compound; space group; case; functional; remark; result
MgZnO2; P4/mmm, tetragonal; +1% [110] uniaxial strain; DFT-r2SCAN; -; "energy relative to the unstrained cell 0.555 meV/atom; uniaxial stress, positive in tension 1.908 GPa"
Rh2Al3; P-3m1, trigonal; -; MACE-MPA-0 (machine-learned potential); without LO-TO splitting; top optical phonon 321 cm⁻¹